First-principles data

[r²SCAN] MnSi₄Ti (space group F222): largest site-resolved magnetic moment = 1.83 Bohr magnetons, μ_0M_s = 0.00 T, magnitude of the spin polarization at the Fermi level = 0.00 %, energy of the lowest non-ferromagnetic order relative to the ferromagnetic state = -9 meV per magnetic atom
[r²SCAN] CuScSi (space group P6₃/mmc): E_form = -0.7 eV atom⁻¹
[r²SCAN] Co₃FeN₄ (space group P4̄3m) (remark: the magnetic order is undecided): magnetic moment = 0.2 μ_B/atom
[r²SCAN] Be3CdPo4 (space group I-42m): E_form = -0.2 eV atom⁻¹
[HSE] Ca₃Mn₈O₁₆Sr (space group Pm): volume per atom = 11 A^3/atom
[r²SCAN] In2Ti4N3 (space group P-3m1): crystallographic density Dx = 6.54 g/cm³, energy above the convex hull of competing phases = 55 meV/atom, cohesive energy of the solid = 5.56 eV atom⁻¹, D(EF) = 0.44 per eV per atom
[r²SCAN] Ba3ThB24 (space group Im-3m): volume per atom = 11 A^3/atom
[HSE06, as a correction to r²SCAN+U+rVV10] wolframite-type NiMoO4 (space group P2/c), (010) surface (remark: about 1.0 eV more on a face of like energy): HSE06 ionization potential = 7.35 eV, hybrid-functional (HSE06) electron affinity at the most stable facet = 4.11 eV
[r²SCAN] MgBePtO4 (space group Pnma): bulk modulus = 165 GPa
[r²SCAN] CaPaBi2 (space group R-3m): crystallographic density Dx = 8.42 g/cm³, energy above the convex hull of competing phases = -27 meV/atom, cohesive energy of the solid = 3.96 eV atom⁻¹
[r²SCAN] CuPt-ordered Ga2SbAs (space group R3m): volume per atom = 26 A^3/atom
[r²SCAN] ordered Hf₀.₇₅Zr₀.₂₅O₂ (space group P1): E_form = -3.8 eV atom⁻¹
[r²SCAN+rVV10] Ge₄InKS₄Se₆ (space group I4̄): E_form = -0.5 eV atom⁻¹
[r²SCAN] Sc₅Ti₂B₈C₂H₂ (space group R3̄m): magnetic moment = 0.0 μ_B/atom
[r²SCAN] Pd₂SiY (space group Pnma): calculated bandgap energy = 0.0 eV
[r²SCAN] Ge₂MnNi₁₂Si₁₀ (space group Pmmm): crystallographic density Dx = 6.41 g/cm³, energy above the convex hull of competing phases = 56 meV/atom, cohesive energy of the solid = 4.94 eV atom⁻¹, D(EF) = 0.31 per eV per atom